Formula  Functional  Remark  Result
Y2Au on BAs(001)  r2SCAN with HSE06 band edges  this method failed its lab check  ΦBn 0.91 eV; ΦBp 0.85 eV
LaIr2 deposited on BP (110)  r2SCAN with HSE06 band edges  this method failed its lab check  ΦBn 1.30 eV; ΦBp 0.65 eV
InP3 deposited on SiGe (110)  r2SCAN with HSE06 band edges  this method failed its lab check  ΦBn 0.73 eV; ΦBp 0.31 eV
tetragonal MoSi2 (001) contact to cubic InSb (110)  r2SCAN+rVV10 with HSE06 band edges  this method failed a lab check: a barrier's change between two metals on one substrate  ΦBn -0.20 eV; ΦBp 0.29 eV
trigonal V6C5 (0001) contact to hexagonal WS2 (0001)  r2SCAN+rVV10 with HSE06 band edges  this method failed a lab check: a barrier's change between two metals on one substrate  ΦBn 0.57 eV; ΦBp 0.93 eV
CuPd (110) coating on PbF2 (111)  r2SCAN+rVV10 with HSE06 band edges  -  ΦBn 2.67 eV
hexagonal Nb5N6 (0001) contact to high-temperature hexagonal BaAl2O4 (0001)  r2SCAN+rVV10 with HSE06 band edges  this method failed a lab check: a barrier's change between two metals on one substrate  ΦBn 0.49 eV; ΦBp 5.14 eV
ZrSi deposited on Si (001), with W segregation  r2SCAN with HSE06 band edges  this method failed its lab check  ΦBn 0.48 eV; ΦBp 0.64 eV